With DFT (PBE), we obtain for tetragonal TiSrO$_{3}$ (under biaxial strain of -3.6% in the (001) plane, other dimensions fixed) (remark: doubtful) a hole eff. mass (directional harmonic avg.) of 1.696 m_e. With DFT (PBE), we obtain for AlGaBP$_{3}$ in C222$_{1}$ a hole eff. mass (directional harmonic avg.) of 0.315 m_e. Calculations on SnCd$_{2}$GeO$_{6}$ in R3 with DFT (PBEsol) yield a hole eff. mass (directional harmonic avg.) of 1.976 m_e. Calculations on GeHf2O6 in C222 (-1% biaxial strain in the (100) plane) with DFT (PBE) (remark: doubtful) yield a hole eff. mass (directional harmonic avg.) of 2.764 m_e.